DFT results

We ran r2SCANh on diamond cubic Si [Fd-3m, no. 227] (remark: of the electrons alone, at long wavelengths) and found that its refractive index is 3.33 and its birefringence Δn is 0.000. Experimentally, it has a refractive index of 3.5 (mid-infrared).
We ran r2SCAN with independent particles and HSE06's gap, at long wavelengths on sellaite (MgF2) (structure relaxed at the r²SCAN level) and found that its refractive index is 1.37 and its birefringence Δn is 0.0127. In the lab, MgF2 (P42/mnm) shows a refractive index of 1.38 (tetragonal, anisotropic) and a size of the birefringence of 0.012 (single crystal, at 589.3 nm).